- La$_{2}$RhCo$_{3}$As$_{4}$ (space group P$\bar{4}$m2, No. 115): r2SCAN meta-GGA C$_{13}$ 96.40 GPa, C$_{33}$ 218.3 GPa, C$_{44}$ 80.10 GPa, largest local spin magnetic moment μ$_{spin}$ 1.370 Bohr magnetons, Poisson's ratio (Voigt–Reuss–Hill average) 0.283
- Co2NiCu3 (space group P3m1): DFT (PBEsol) C$_{13}$ 112.0 GPa, C$_{33}$ 343.1 GPa, C$_{44}$ 58.97 GPa, largest local spin magnetic moment μ$_{spin}$ 1.656 Bohr magnetons, Poisson's ratio (Voigt–Reuss–Hill average) 0.329, polycrystalline longitudinal elastic wave velocity v$_{l}$ 5.648 km s⁻¹
- LaYGa$_{2}$ (space group P4/mmm, No. 123): DFT (PBEsol) C$_{13}$ 52.86 GPa, C$_{33}$ 93.50 GPa, C$_{44}$ 50.06 GPa, Poisson's ratio (Voigt–Reuss–Hill average) 0.280, polycrystalline longitudinal elastic wave velocity v$_{l}$ 4.135 km s⁻¹, speed of sound (shear waves, polycrystal) 2.286 km s⁻¹
- MgCrO3 (space group R-3): DFT (PBEsol) C$_{13}$ 107.9 GPa, C$_{33}$ 270.4 GPa, C$_{44}$ 73.50 GPa, largest local spin magnetic moment μ$_{spin}$ 1.752 Bohr magnetons, Poisson's ratio (Voigt–Reuss–Hill average) 0.307, polycrystalline longitudinal elastic wave velocity v$_{l}$ 8.095 km s⁻¹
- ThOPo (space group P4/nmm, No. 129): rVV10 C$_{13}$ 27.61 GPa, C$_{33}$ 32.82 GPa, C$_{44}$ 22.97 GPa, Poisson's ratio (Voigt–Reuss–Hill average) 0.223
- Y$_{7}$CoI$_{12}$ (space group R$\bar{3}$, No. 148): DFT (PBEsol) C$_{13}$ 8.27 GPa, C$_{33}$ 22.64 GPa, C$_{44}$ 12.65 GPa, Poisson's ratio (Voigt–Reuss–Hill average) 0.204
- ScFeCo$_{2}$C (space group P4/mmm, No. 123): DFT (PBEsol) C$_{13}$ 126.4 GPa, C$_{33}$ 459.6 GPa, C$_{44}$ 105.5 GPa, largest local spin magnetic moment μ$_{spin}$ 0.508 Bohr magnetons, Poisson's ratio (Voigt–Reuss–Hill average) 0.279, polycrystalline longitudinal elastic wave velocity v$_{l}$ 7.445 km s⁻¹
- MoCoNi$_{2}$ (space group I4/mmm, No. 139): DFT (PBEsol) C$_{13}$ 207.1 GPa, C$_{33}$ 382.8 GPa, C$_{44}$ 156.9 GPa, Poisson's ratio (Voigt–Reuss–Hill average) 0.310, polycrystalline longitudinal elastic wave velocity v$_{l}$ 6.536 km s⁻¹, speed of sound (shear waves, polycrystal) 3.432 km s⁻¹
- GaB$_{3}$N$_{3}$P (space group P3m1, No. 156): DFT (PBEsol) C$_{13}$ 84.01 GPa, C$_{33}$ 666.0 GPa, C$_{44}$ 144.1 GPa, Poisson's ratio (Voigt–Reuss–Hill average) 0.217, hardness (Vickers, empirical estimate) 24.73 GPa, polycrystalline longitudinal elastic wave velocity v$_{l}$ 10.39 km s⁻¹
- Ba$_{2}$SeH$_{2}$ (space group P$\bar{3}$m1, No. 164): DFT (PBEsol) C$_{13}$ 23.57 GPa, C$_{33}$ 60.75 GPa, C$_{44}$ 20.81 GPa, Poisson's ratio (Voigt–Reuss–Hill average) 0.266, polycrystalline longitudinal elastic wave velocity v$_{l}$ 3.620 km s⁻¹, speed of sound (shear waves, polycrystal) 2.044 km s⁻¹
- Co$_{2}$PdNi$_{2}$ (space group R3m, No. 160): DFT (PBEsol) C$_{13}$ 125.5 GPa, C$_{33}$ 406.7 GPa, C$_{44}$ 88.35 GPa, largest local spin magnetic moment μ$_{spin}$ 1.802 Bohr magnetons, Poisson's ratio (Voigt–Reuss–Hill average) 0.299
- FeCo3Ni8 (space group P-31m): r2SCAN meta-GGA C$_{13}$ 120.7 GPa, C$_{33}$ 403.5 GPa, C$_{44}$ 79.49 GPa, largest local spin magnetic moment μ$_{spin}$ 3.104 Bohr magnetons, Poisson's ratio (Voigt–Reuss–Hill average) 0.309, polycrystalline longitudinal elastic wave velocity v$_{l}$ 6.168 km s⁻¹
- SrLa$_{2}$ (space group I4/mmm, No. 139): DFT (PBEsol) C$_{13}$ 15.29 GPa, C$_{33}$ 37.48 GPa, C$_{44}$ 16.44 GPa, Poisson's ratio (Voigt–Reuss–Hill average) 0.242, polycrystalline longitudinal elastic wave velocity v$_{l}$ 2.719 km s⁻¹, speed of sound (shear waves, polycrystal) 1.586 km s⁻¹
- SrSn$_{2}$Te$_{3}$ (space group P$\bar{3}$m1, No. 164): DFT (PBEsol) C$_{13}$ 33.48 GPa, C$_{33}$ 64.68 GPa, C$_{44}$ 40.59 GPa, Poisson's ratio (Voigt–Reuss–Hill average) 0.254, polycrystalline longitudinal elastic wave velocity v$_{l}$ 3.578 km s⁻¹, speed of sound (shear waves, polycrystal) 2.055 km s⁻¹
- Rb$_{2}$AgRhCl$_{6}$ (space group P$\bar{3}$m1, No. 164): DFT (PBEsol) C$_{13}$ 3.64 GPa, C$_{33}$ 25.98 GPa, C$_{44}$ 1.92 GPa, Poisson's ratio (Voigt–Reuss–Hill average) 0.314
- V$_{3}$Cr$_{2}$Al$_{2}$ (space group R$\bar{3}$m, No. 166): DFT (PBEsol) C$_{13}$ 96.57 GPa, C$_{33}$ 280.7 GPa, C$_{44}$ 66.20 GPa, largest local spin magnetic moment μ$_{spin}$ 1.054 Bohr magnetons, Poisson's ratio (Voigt–Reuss–Hill average) 0.297, polycrystalline longitudinal elastic wave velocity v$_{l}$ 6.867 km s⁻¹
- GdPd$_{2}$Ga$_{3}$ (space group P6/mmm, No. 191): DFT (PBEsol) C$_{13}$ 85.80 GPa, C$_{33}$ 240.2 GPa, C$_{44}$ 58.97 GPa, largest local spin magnetic moment μ$_{spin}$ 6.990 Bohr magnetons, Poisson's ratio (Voigt–Reuss–Hill average) 0.292, polycrystalline longitudinal elastic wave velocity v$_{l}$ 4.648 km s⁻¹
- CrMn2Si (space group P4/mmm): r2SCAN meta-GGA C$_{13}$ 190.2 GPa, C$_{33}$ 501.9 GPa, C$_{44}$ 141.3 GPa, Poisson's ratio (Voigt–Reuss–Hill average) 0.280, polycrystalline longitudinal elastic wave velocity v$_{l}$ 8.047 km s⁻¹, speed of sound (shear waves, polycrystal) 4.449 km s⁻¹
- TlCdSbCl$_{6}$ (space group P312, No. 149): DFT (PBEsol) C$_{13}$ 13.85 GPa, C$_{33}$ 16.48 GPa, C$_{44}$ 7.56 GPa, Poisson's ratio (Voigt–Reuss–Hill average) 0.355, polycrystalline longitudinal elastic wave velocity v$_{l}$ 2.559 km s⁻¹, speed of sound (shear waves, polycrystal) 1.212 km s⁻¹
- KAgF6 (space group R-3m): DFT (PBEsol) C$_{13}$ 8.40 GPa, C$_{33}$ 42.06 GPa, C$_{44}$ 4.74 GPa, Poisson's ratio (Voigt–Reuss–Hill average) 0.329, polycrystalline longitudinal elastic wave velocity v$_{l}$ 2.714 km s⁻¹, speed of sound (shear waves, polycrystal) 1.369 km s⁻¹
- RhNi$_{4}$ (space group I4/mmm, No. 139): DFT (PBEsol) C$_{13}$ 191.1 GPa, C$_{33}$ 305.2 GPa, C$_{44}$ 157.1 GPa, largest local spin magnetic moment μ$_{spin}$ 0.678 Bohr magnetons, Poisson's ratio (Voigt–Reuss–Hill average) 0.294, polycrystalline longitudinal elastic wave velocity v$_{l}$ 6.189 km s⁻¹
- Co$_{4}$Pt$_{3}$Pd$_{2}$Ni (space group P4/mmm, No. 123): DFT (PBEsol) C$_{13}$ 176.1 GPa, C$_{33}$ 323.7 GPa, C$_{44}$ 140.5 GPa, largest local spin magnetic moment μ$_{spin}$ 1.921 Bohr magnetons, Poisson's ratio (Voigt–Reuss–Hill average) 0.290, polycrystalline longitudinal elastic wave velocity v$_{l}$ 5.242 km s⁻¹
- AcZnPO (space group P4/nmm): DFT (PBEsol) C$_{13}$ 48.71 GPa, C$_{33}$ 100.8 GPa, C$_{44}$ 40.30 GPa, Poisson's ratio (Voigt–Reuss–Hill average) 0.259, polycrystalline longitudinal elastic wave velocity v$_{l}$ 4.250 km s⁻¹, speed of sound (shear waves, polycrystal) 2.422 km s⁻¹
- ordered Mg$_{0.5}$Zn$_{0.5}$La (space group P4/mmm, No. 123): DFT (PBEsol) C$_{13}$ 36.17 GPa, C$_{33}$ 49.68 GPa, C$_{44}$ 38.71 GPa, Poisson's ratio (Voigt–Reuss–Hill average) 0.284, polycrystalline longitudinal elastic wave velocity v$_{l}$ 3.591 km s⁻¹, speed of sound (shear waves, polycrystal) 1.972 km s⁻¹